Calculated properties

monoclinic CaY₂Se₄ (space group No. 10)
functional: r2SCAN+rVV10
Fröhlich coupling α of the electrons: 1.43
binding of the electrons' large polaron: 44.1 meV
Fröhlich coupling α of the holes: 1.86
binding of the holes' large polaron: 57.5 meV
mean energy of the longitudinal polar phonons: 30 meV
static permittivity behind the polarons: 13.4

alpha-La₂S₃
functional: HSE06
calculated band gap: 1.73 eV
lab value: La2S3 (phase not stated): band gap 2.91 eV